[DFT-r2SCAN] InAu₈Ag₃ (space group P2/m): electronic density of states at the Fermi level N(EF) = 0.26 per eV per atom
[DFT-r2SCAN] Rh₄La₃Ge₂ (space group C2/m): reflectivity at 450 nm = 51 %, reflectivity at 550 nm = 53 %, reflectivity at 633 nm = 55 %, reflectivity at 650 nm = 55 %
[DFT-r2SCAN] Cu₅Rh₄ (space group I4/mmm): minimum Cu–Cu interatomic distance = 2.54 Å, NN Rh–Cu separation = 2.57 Å
[DFT-r2SCAN] Tc₂PdCsO₈ (space group C2/m): E_above_hull = 52 meV atom⁻¹, crystal binding energy relative to isolated atoms = 4.80 eV atom⁻¹, ρ_calc = 4.23 g/cc
[DFT-r2SCAN] CoMn (space group R3̄m): minimum Co–Co interatomic distance = 2.47 Å, NN Mn–Co separation = 2.53 Å
[r2SCAN shifted to the HSE06 gap] GdCuO3 (space group Pnma): index of refraction along a at a wavelength of 589 nm = 3.36, refractive index nb at 589 nm = 3.62, refractive index along the c axis at 589 nm = 3.51
[DFT-r2SCAN] TlVO₂(SO₄)·3H₂O (space group P2₁): 1s-projected electron count per H site in the occupied bands = 0.4, H 1s-band center vs. VBM (occupied states) = -6.77 eV, 3p-projected electron count per S site in the occupied bands = 1.2, S 3p-band center vs. VBM (occupied states) = -6.27 eV, 2p-projected electron count per O site in the occupied bands = 4.9, O 2p-band center vs. VBM (occupied states) = -3.00 eV
[DFT-HSE06] MoAl₃Mg₂S₈ (space group R3̄m): theoretical minimum direct band gap = 2.78 eV
[DFT-r2SCAN] La2Ni3AgSn4 (space group P-4m2): density of states at the Fermi level with spin-orbit coupling = 0.50 per eV per atom
[DFT-r2SCAN] Ir₃Ca₃Si₈ (space group F4̄3m): theoretical band gap including spin-orbit coupling = 0.00 eV
[r2SCAN+rVV10] ScSbTe (space group Pnma): heat of formation = -0.99 eV atom⁻¹
[r2SCAN+rVV10] IrF₅ (space group C2/c): slope of Eg versus pressure = -9.8 meV/GPa, theoretical derivative of the band gap with respect to ln V = 0.23 eV, theoretical volume deformation potential of the minimum direct band gap = 0.18 eV, logarithmic volume derivative of the magnetic moment = 0.09, hydrostatic bulk modulus = 23.6 GPa
[DFT-r2SCAN] MgBaGe (space group P4/nmm): electronic density of states at the Fermi level N(EF) = 0.076 per eV per atom
[DFT-r2SCAN] GaZnAu₂Sc₄ (space group R3̄m) (remark: metallic, and in good metals electrons carry most of the heat): K/G = 3.02, speed of longitudinal sound waves = 4.28 km/s, transverse sound velocity = 2.05 km/s, Debye sound velocity vD = 2.30 km/s, TD = 257 K, lower limit of lattice thermal conductivity = 0.65 W/m·K
[r2SCAN+U] VTaBa₂O₆ (space group I4/mmm): absolute value of the spin moment μS at the V site (SOC included) = 1.51 μ_B
[r2SCAN+rVV10] CdPo (space group F4̄3m): density of states at the Fermi level with spin-orbit coupling = 0.00 per eV per atom
[r2SCAN+rVV10] C₁₁H₁₀CrO₃ (space group P2₁/m): electron effective mass = 2.80 m₀
[DFT-r2SCAN] ZrRb₂Si₂O₇ (space group P2₁/m): mh* along b = 1.4 m₀, m*h (∥ [101]) = 2.1 m₀, mh* at 14° from [101̄] = 34 m₀
[DFT-r2SCAN] OsLi₂O₅ (space group Cc): theoretical minimum direct band gap with spin-orbit coupling = 1.85 eV
[r2SCAN+rVV10] SnFrAs (space group P6₃mc): 5s-projected electron count per Sn site in the occupied bands = 1.6, Sn 5s-band center vs. VBM (occupied states) = -6.74 eV, 5p-projected electron count per Sn site in the occupied bands = 2.4, Sn 5p-band center vs. VBM (occupied states) = -2.88 eV, 4s-projected electron count per As site in the occupied bands = 1.7, As 4s-band center vs. VBM (occupied states) = -10.73 eV
[DFT-r2SCAN] IrPaK₂O₆ (space group Fm3̄m): absolute value of the spin moment μS at the Ir site (SOC included) = 0.57 μ_B
[DFT-r2SCAN] Ir2(SO4)3 (space group R-3): electron DOS effective mass = 10 m₀, conduction-band effective DOS at room temperature = 8.1e+20 cm⁻³, E_CB2 − E_CB1 = 0.00 eV, effective mass of holes = 16 m₀, density-of-states mass md* for holes = 20 m₀, effective density of states in the valence band at room temperature = 2.2e+21 cm⁻³
[r2SCAN+rVV10] C₁₀H₁₀Cl₄N₆Zn (space group Cmc2₁): mh* along b = 7.6 m₀, hole effective mass along the c axis = 8.1 m₀
[DFT-r2SCAN] MnSiN₂ (space group Pna2₁): shear modulus G = 97.0 GPa, Young's modulus = 249 GPa, ν = 0.28, ρ_calc = 4.31 g/cc, hydrostatic bulk modulus = 193 GPa, universal anisotropy = 0.10 [measured: density = 4.22 g/cm³ (β-NaFeO2 type, directly measured, not X-ray)]
[r2SCAN+U] Na2TiV2O6 (space group C2/m): hole eff. mass (a direction) = 2.1 m₀, mh* along b = 10 m₀, hole effective mass perpendicular to the ab plane = 30 m₀
[DFT-r2SCAN] SnYGe (space group Cmcm): shear modulus G = 45.4 GPa, Young's modulus = 112 GPa, ν = 0.24, ρ_calc = 6.50 g/cc, hydrostatic bulk modulus = 68.1 GPa, universal anisotropy = 0.61
[DFT-r2SCAN] Sc4Ni2ZnGa (space group R-3m): 4s-projected electron count per Ga site in the occupied bands = 1.3, Ga 4s-band center vs. EF (occupied states) = -6.79 eV, 4p-projected electron count per Ga site in the occupied bands = 2.9, Ga 4p-band center vs. EF (occupied states) = -2.40 eV
[DFT-r2SCAN] GaFe₃As (space group P6̄m2): principal component of the electric field gradient at the gallium site = 17.6 ×10²¹ V/m², EFG asymmetry parameter η at the Ga site = 0.00, magnitude of the Ga quadrupole coupling constant = 72.8 MHz, highest nuclear quadrupole resonance frequency of gallium = 36.4 MHz, principal component of the electric field gradient at the arsenic site = -1.50 ×10²¹ V/m², EFG asymmetry parameter η at the As site = 0.00
[DFT-r2SCAN] InAg₁₂Mg₃ (space group P4/mmm): theoretical electronic band gap = 0.00 eV
[DFT-r2SCAN] ScMn6Ge6 (space group P6/mmm): heat of formation = -0.29 eV atom⁻¹
[DFT-r2SCAN] RuV₃ (space group Fm3̄m): L* value = 83, a* (CIELAB colour) = 0.00, yellowness (b*) = 3, C* value in CIELAB color space = 3
[DFT-r2SCAN] OsBa₃O₇ (space group P4/mbm): heat of formation = -2.23 eV atom⁻¹